Simulation summary

tetragonal Bi₂O₂Se (I4/mmm), +1.5% uniaxial strain along [001], other dimensions held by DD-RSH-CAM -> theoretical band gap Eg 1.12 eV
orthorhombic magnesium beryllium carbide (Mg₃BeC₈) (Immm) by rVV10 -> cell volume per atom 12.1 A^3/atom
tetragonal Ni-Au compound NiAu₃ (P4/mmm) by DFT-r2SCAN -> cell volume per atom 15.7 A^3/atom
alpha-Zr by DFT-r2SCAN -> ρ × λ parallel to the c axis 11.81 10⁻¹⁶ Ω m²
Zr7Mo (P4/mmm) by DFT-HSE06 (remark: without LO-TO splitting) -> highest phonon wavenumber at q = 0 (without LO–TO splitting) 202 cm^-1
tetragonal ordered PtSe₀.₂₅S₀.₇₅ (I4̄2m) by DFT-PBEsol (remark: doubtful) -> directional harmonic mean hole mass ⟨1/mh*⟩⁻¹ 0.384 m_0
Be6S5O (P31m), +0.8% biaxial strain in the (0001) plane by DFT-r2SCAN -> theoretical band gap Eg 3.93 eV
Ga2Al2TeS3Se2 (P1) by DFT-r2SCAN -> theoretical lowest direct bandgap 2.307 eV
monoclinic ordered Sn₀.₂₅Si₀.₆₂₅Ge₀.₁₂₅ (Pm) by RPA@r2SCAN -> enthalpy of mixing ΔH_mix from the R3m end members SnGe₃ and SnSi₃ 7.806 meV per atom
elpasolite K₂LiAlH₆, at 1.5 GPa by DFT-HSE06 -> theoretical band gap Eg 3.65 eV
tetragonal mercury antimonide (HgSb₂) (I4₁22) by PET-OMat-S (machine-learned potential) -> cell volume per atom 33.9 A^3/atom
monoclinic Hg₃Zn₃Se₄Te₂ (Cm), at 1.5 GPa by DFT-HSE06 -> theoretical band gap Eg 0.84 eV